Relaxed structures from a DFT study of the aqueous cleavage of the Sn-O bond of Sn(CH3)2(OH)-OSn(OH)2CH3 (a cluster model of a tin-oxo resist) by HCl; 3 further explicit waters, its parts already together

They can include metastable forms and fragments. Learned potentials proposed many of the starting structures.

The reactants' complex (3 C, 1 Cl, 19 H, 7 O and 2 Sn atoms, singlet), relaxed in B3LYP-D4 in a continuum of water:
32
pbc="F F F"
C 2.879 0.321 0.552
Sn 0.93 1.037 0.128
O -0.031 2.386 1.243
O 0.013 0.603 -1.614
O -0.226 -0.555 1.097
Sn -0.339 -2.554 0.497
C -2.335 -3.109 0.97
C 1.557 -3.344 1.044
O -0.321 -2.15 -1.502
Cl -2.857 1.002 1.611
O 1.594 2.927 -0.943
O -2.31 1.988 -1.428
O -0.633 4.152 -1.646
H 3.598 1.13 0.377
H 3.07 -0.527 -0.12
H 2.899 -0.007 1.599
H -0.931 2.063 1.47
H -0.156 -0.371 -1.654
H -2.489 -2.989 2.051
H -2.49 -4.156 0.675
H -3.007 -2.446 0.409
H 1.647 -4.363 0.643
H 1.633 -3.355 2.14
H 2.325 -2.689 0.611
H 0.473 -2.503 -1.936
H -1.124 -0.19 1.321
H 0.782 3.451 -1.238
H 2.129 2.776 -1.74
H -1.517 1.409 -1.573
H -2.585 1.765 -0.513
H -1.319 3.446 -1.516
H -0.862 4.852 -1.016

The products' complex (3 C, 1 Cl, 19 H, 7 O and 2 Sn atoms, singlet), relaxed in B3LYP-D4 in a continuum of water:
32
pbc="F F F"
C 0.94 1.092 4.613
Sn 0.868 0.534 2.568
O 0.571 2.025 1.286
O -0.701 -0.656 2.064
O 2.48 -0.491 1.975
Sn -1.385 0.536 -1.859
C -1.361 -0.792 -3.529
C -2.841 1.204 -0.451
O 0.514 1.107 -1.284
Cl -1.421 2.682 -3.297
O 2.521 -0.565 -0.813
O -0.996 -1.258 -0.486
O 1.075 -2.803 -1.284
H 1.038 0.176 5.211
H 0.008 1.618 4.856
H 1.809 1.747 4.759
H 0.543 1.696 0.35
H -0.772 -1.443 2.628
H -1.534 -1.818 -3.179
H -0.373 -0.713 -4.005
H -2.143 -0.488 -4.237
H -2.321 1.836 0.284
H -3.611 1.786 -0.972
H -3.284 0.332 0.048
H 0.796 1.864 -1.823
H 2.542 -0.529 0.991
H 3.31 -0.285 -1.3
H 1.8 0.089 -1.046
H -0.86 -1.045 0.484
H -0.258 -1.866 -0.758
H 1.738 -2.081 -1.148
H 1.309 -3.49 -0.643

An intermediate (3 C, 1 Cl, 19 H, 7 O and 2 Sn atoms, singlet), relaxed in B3LYP-D4 in a continuum of water:
32
pbc="F F F"
C 3.022 0.564 -2.055
Sn 1.339 -0.251 -1.05
O 1.514 -1.133 0.765
O -0.375 -0.679 -1.981
O 0.481 1.441 -0.089
Sn -1.408 1.643 1.146
C -0.368 1.008 2.898
C -1.828 3.539 0.252
O -2.063 0.043 0.028
Cl -3.75 1.544 2.301
O 1.854 -2.379 -1.791
O -0.099 -3.975 -0.973
O -0.956 -2.308 1.008
H 3.041 1.647 -1.879
H 3.924 0.087 -1.647
H 2.921 0.343 -3.126
H 1.549 -0.458 1.46
H -1.106 -0.407 -1.374
H 0.699 1.249 2.795
H -0.794 1.519 3.772
H -0.506 -0.078 2.994
H -2.227 4.211 1.024
H -0.912 3.959 -0.186
H -2.583 3.378 -0.53
H -3.032 -0.006 0.058
H 0.613 2.238 -0.627
H 2.694 -2.731 -1.455
H 1.141 -3.033 -1.511
H -0.765 -4.091 -1.668
H -0.532 -3.402 -0.285
H -1.454 -1.527 0.664
H -0.035 -1.954 1.063

An intermediate (3 C, 1 Cl, 19 H, 7 O and 2 Sn atoms, singlet), relaxed in B3LYP-D4 in a continuum of water:
32
pbc="F F F"
C 2.705 1.234 -0.386
Sn 0.669 0.829 -0.85
O -0.861 1.565 0.269
O 0.116 -0.678 -2.098
O 0.632 -0.911 0.588
Sn -0.956 -2.225 0.959
C -2.692 -1.678 -0.146
C -0.229 -3.916 2.023
O -0.11 -3.068 -1.093
Cl -1.496 -0.726 2.953
O 0.336 2.274 -2.291
O -0.27 4.016 1.277
O 0.965 4.703 -1.179
H 3.008 2.142 -0.924
H 3.309 0.373 -0.703
H 2.79 1.378 0.699
H -1.053 1 1.038
H 0.022 -2.226 -1.629
H -2.762 -2.299 -1.047
H -2.589 -0.617 -0.411
H -3.568 -1.824 0.5
H -0.052 -4.735 1.313
H -0.979 -4.205 2.771
H 0.708 -3.622 2.517
H 0.769 -3.47 -1.007
H 1.063 -0.657 1.42
H -0.587 2.298 -2.59
H -0.099 -0.358 -2.988
H 0.374 3.875 1.987
H -0.491 3.104 0.948
H 0.749 3.852 -1.637
H 0.583 4.572 -0.284

The reactants' complex (3 C, 1 Cl, 19 H, 7 O and 2 Sn atoms, singlet), relaxed in B3LYP-D4 in a continuum of water:
32
pbc="F F F"
C -1.827 -2.878 -1.124
Sn -1.776 -1.303 0.306
O -3.382 -1.892 1.472
O -0.52 -1.246 1.905
O -0.07 -0.347 -0.766
Sn 0.949 1.439 -0.508
C 0.767 2.149 1.482
C 1.814 2.074 -2.34
O 2.732 0.101 -0.026
Cl 2.138 -2.165 -1.985
O -2.586 0.539 -0.017
O -1.098 2.364 -1
O 2.112 -1.069 2.252
H -2.257 -2.479 -2.054
H -0.8 -3.224 -1.301
H -2.454 -3.687 -0.727
H -3.568 -1.262 2.185
H 2.739 -0.658 -0.672
H 1.706 1.958 2.017
H -0.06 1.602 1.954
H 0.548 3.224 1.451
H 1.277 2.963 -2.696
H 1.716 1.251 -3.061
H 2.874 2.304 -2.166
H 2.571 -0.334 0.869
H 0.531 -1.024 -1.173
H -3.414 0.671 0.47
H -0.962 -1.619 2.684
H -1.274 2.441 -1.952
H -1.793 1.717 -0.632
H 1.121 -1.132 2.142
H 2.247 -0.48 3.01

A reactant or product on its own (2 C, 1 Cl, 7 H, 1 O and 1 Sn atoms, singlet), relaxed in B3LYP-D4 in a continuum of water:
12
pbc="F F F"
C -1.134 -1.396 1.033
Sn 0.287 -0.114 0.099
C 0.04 1.169 -1.587
O 1.084 0.931 1.642
Cl 2.158 -1.558 -0.498
H -1.99 -0.789 1.359
H -1.459 -2.154 0.308
H -0.651 -1.873 1.896
H -0.202 0.554 -2.465
H -0.778 1.871 -1.374
H 0.982 1.712 -1.747
H 1.663 1.646 1.333
